Calculated properties

Within rVV10, a sheet of BiSeBr [P3m1] (1 layer) (remark: doubtful) is found to have an electron affinity (EA) of 4.78 eV.
The (110) face of Cs4KAu5 [P4/mmm] (film thickness 5.9 Å) was studied in r²SCAN, where its electron affinity (EA) equals 1.88 eV.